Computed values

With HSE06, we obtain for Zn2CdTeO6 (R3) a computed direct band gap of 2.938 eV. With WC, we obtain for W3Ta (Immm) a D(E) averaged from about 0.2 eV below to about 0.2 eV above EF of 0.378 states/eV per atom and a ⟨vF⟩ of 7.735 10⁵ m/s.